Compound & System & Theory & Mean Born effective charge of Sb [e] & Mean Born effective charge of Zr [e] & Mean Born effective charge of O [e] \\
\hline
antimony-doped ZrO$_{2}$, monoclinic P21/c polymorph, 12.5% cation-site substitution, 3.12% of O sites vacant as compensation & stress-free, one quasi-random Zr28Sb4O62 cell & r2SCAN+rVV10 & 4.24 & 5.37 & -2.70 \\